compound  symmetry  method  shortest Li–neighbor distance in the first coordination shell [angstrom]  d_max from Li to its first coordination shell [angstrom]
RbLi3S2  C2/m  HSE06  2.268  2.787
CdLi4N2  C2/m  r²SCAN  2.019  2.479